Simulation summary

Q: What does RPBE//rev-vdW-DF2 give for CH<sub>3</sub>CNCH<sub>3</sub>(a) → CH<sub>3</sub>NCCH<sub>2</sub>(a) + H(a) on the Ru(10-11) facet (remark: not checked against measurements)?
A: The energy of reaction with all species adsorbed separately is -0.13 eV.

Q: What does rev-vdW-DF2 give for N<sub>2</sub>H<sub>4</sub>* + O* -> NH<sub>2</sub>NH* + OH* on Mo (321) (remark: not checked against measurements)?
A: The energy of reaction with all species adsorbed separately is -0.36 eV.